First-principles data

- SrCaNI (P-6m2): DFT (r2SCAN) lowest optical-branch frequency at the BZ center (negative for an imaginary mode) 49.07 cm^-1, average lattice thermal conductivity at 300 K 2.972 W m⁻¹ K⁻¹, phonon thermal conductivity κph in the plane normal to c at 300 K 3.376 W m⁻¹ K⁻¹, c-axis component of the lattice thermal conductivity tensor at 300 K 2.162 W m⁻¹ K⁻¹, lattice thermal conductivity (κxx + κyy + κzz)/3 at 300 K with one isotope per element 2.976 W m⁻¹ K⁻¹
- Sc2Ru2Al (Immm), +1.6% biaxial strain in the (001) plane, other dimensions held: DFT-PBEsol lowest optical-branch frequency at the BZ center (negative for an imaginary mode) 108.6 cm^-1